{"formula": "WMn2Si", "sg": "Fm-3m", "case": "(110) surface, 8.1 Å film", "xc": "HISS", "net magnetic moment μ [Bohr magnetons per atom]": 0.57}
{"formula": "MnWO₄ (manganese tungstate)", "sg": "Cmcm", "case": "neutral tungsten self-interstitial, 36-atom cell, from the pure elements", "xc": "r2SCAN", "remark": "not the ground state", "E_f [eV]": 5.17}
{"formula": "TiRuIrSn", "sg": "I4̄m2", "xc": "r2SCAN+SOC", "average DOS within approximately ±0.4 eV of the Fermi level [states/eV per atom]": 0.340}
{"formula": "Fe₃Co₇Pd₂", "sg": "Pmmm", "case": "neutral palladium-on-iron antisite defect (next to 8 Co and 4 Fe), 36-atom cell", "xc": "r2SCAN", "mean radial displacement of the defect's first coordination shell (positive outward) [Å]": 0.016, "maximum change in position of a host atom [Å]": 0.068}
{"formula": "YRhZn", "sg": "P6̄2m", "case": "(101̄0) surface plane, 12.2 Å film", "xc": "HSE06", "remark": "doubtful: it includes the strain energy of another functional's geometry", "specific surface energy [J/m^2]": 1.35}
{"formula": "Ca₆S₅", "sg": "C2/m", "case": "neutral sulfur-site vacancy (site 3 of 3), 33-atom cell", "xc": "r2SCAN", "mean radial displacement of the defect's first coordination shell (positive outward) [Å]": -0.012, "maximum change in position of a host atom [Å]": 0.015}
{"formula": "La₄Pd₂Ag₅", "sg": "P2/m", "case": "(001) surface plane, 8.9 Å film", "xc": "PBEsol", "average DOS within approximately ±0.2 eV of the Fermi level [states/eV per atom]": 0.802}
{"formula": "BPSe₄", "sg": "I4̄", "xc": "r2SCAN", "enthalpy of formation [eV/atom]": -0.14}
{"formula": "TaMo3Ge7Si", "sg": "Pm", "case": "Mn substituting for Mo (next to 9 Ge), 1 in 6", "xc": "HSEsol", "average DOS within approximately ±0.4 eV of the Fermi level [states/eV per atom]": 0.145}
{"formula": "TiCoAgAl", "sg": "P4mm", "case": "(110) surface plane, 16.1 Å film", "xc": "PBEsol", "work function Φ [eV]": 4.33}
{"formula": "YSc5C2", "sg": "C2/m", "xc": "r2SCAN", "avg. distance from Y to its 2 NNs [Å]": 2.500, "avg. distance from Sc to its 2 NNs [Å]": 2.281}
{"formula": "ZrPtSSe₃", "case": "indium-for-zirconium substitution in a sheet, 1 in 6", "xc": "BLYP", "remark": "doubtful", "work function Φ [eV]": 5.40}
{"formula": "IrSi", "sg": "P21/c", "case": "(010) surface, 20.5 Å film", "xc": "BEEF-vdW", "remark": "doubtful: it includes the strain energy of another functional's geometry", "specific surface energy [J/m^2]": 2.07}
{"formula": "TiVWSi₆", "sg": "P2", "case": "neutral titanium-site vacancy, 36-atom cell, from the pure elements", "xc": "r2SCAN+SOC", "remark": "doubtful: it includes the strain energy of another functional's geometry", "E_f [eV]": 3.46}
{"formula": "BiSbSSeTe", "sg": "C2/m", "xc": "rev-vdW-DF2", "Sb₂SSeTe–Bi₂SSeTe mixing energy (C2/m endmembers as reference) [meV/atom]": -5.730}
{"formula": "CaV₂O₅", "sg": "Pmmn", "case": "iron-for-calcium substitution, 1 in 4", "xc": "PBEsol+SOC", "remark": "not the ground state; doubtful: the moment doesn't fit the electron count, so bands are partly filled on this k-mesh", "total spin moment per cell [μB]": 11.42, "maximum site-projected spin moment [μB]": 3.391, "highest atom-resolved orbital moment mL in absolute value [μB]": 0.136}
{"formula": "spinel cadmium indium selenide", "case": "neutral cadmium-on-indium antisite defect, 28-atom cell, from the pure elements", "xc": "TM", "remark": "doubtful: it includes the strain energy of another functional's geometry", "E_f [eV]": 1.19}
{"formula": "La2C2N4O", "sg": "C2/c", "case": "Sr substituting for La, 1 in 8", "xc": "r2SCAN", "energy of substitution [eV]": 3.25}
{"formula": "SnGe₁₃", "sg": "P1", "xc": "r2SCAN", "lattice parameter along the a axis [Å]": 4.058, "cell parameter along the b axis [Å]": 9.081, "lattice parameter c [Å]": 9.945}
{"formula": "LiNbSe₃", "sg": "R3̄", "xc": "PBEsol", "volume [Å³/atom]": 21.6}
{"formula": "CaZrP2", "sg": "R3m", "case": "(11-20) surface, 5.7 Å film", "xc": "r2SCAN", "computed lowest direct bandgap [eV]": 0.243}
{"formula": "HoOH", "sg": "F4̄3m", "case": "(110) surface plane, 3.7 Å film", "xc": "BEEF-vdW", "maximum site-projected spin moment [μB]": 3.811}
{"formula": "Pd₂P₂O₇ (palladium pyrophosphate)", "sg": "C2/c", "case": "copper-for-palladium substitution (site 2 of 2), 1 in 8", "xc": "r2SCAN+rVV10", "total spin moment per cell [μB]": 1, "maximum site-projected spin moment [μB]": 0.721}
{"formula": "Sc₄SbS₂", "sg": "Cmcm", "xc": "r2SCAN", "lattice parameter along the a axis [Å]": 3.811, "cell parameter along the b axis [Å]": 12.13, "lattice parameter c [Å]": 12.36, "mass per unit volume [g cm⁻³]": 4.249, "average nearest-neighbour interatomic distance [Å]": 2.564, "avg. distance from Sb to its 6 NNs [Å]": 2.940}
{"formula": "Ti₄VC₂N₃", "sg": "R3m", "case": "lead-for-titanium substitution (site 1 of 4), 1 in 16", "xc": "optB88-vdW", "average DOS within approximately ±0.4 eV of the Fermi level [states/eV per atom]": 0.415}
{"formula": "RbAuSeS₂", "sg": "C2/c", "case": "(001) surface plane, 13.7 Å film", "xc": "sX-LDA", "ionization potential (IP) [eV]": 5.45}
{"formula": "Hf2NbCN2", "sg": "I4mm", "case": "(110) surface, 11.2 Å film", "xc": "r2SCAN", "average DOS within approximately ±0.2 eV of the Fermi level [states/eV per atom]": 0.295}
{"formula": "Mg₃Ir₂Cu", "sg": "Cmmm", "case": "(100) surface plane, 8.6 Å film", "xc": "mBEEF", "remark": "doubtful: it includes the strain energy of another functional's geometry", "specific surface energy [J/m^2]": 1.53}
{"formula": "MgCdZn₅O₇", "sg": "R3m", "xc": "r2SCAN", "lattice parameter along the a axis [Å]": 3.256, "lattice parameter c [Å]": 56.57}
{"formula": "CrGe₂", "sg": "Pnma", "case": "(001) surface plane, 12.3 Å film", "xc": "LDA", "net magnetic moment μ [Bohr magnetons per atom]": 0.30}
{"formula": "MnGaGe", "sg": "P4/nmm", "case": "nickel-for-gallium substitution, 1 in 8", "xc": "HSE06", "remark": "doubtful", "total spin moment per cell [μB]": 26.16}
{"formula": "Ti3Bi", "sg": "I4/mcm", "xc": "r2SCAN+D3(BJ)+SOC", "average DOS within approximately ±0.4 eV of the Fermi level [states/eV per atom]": 1.000}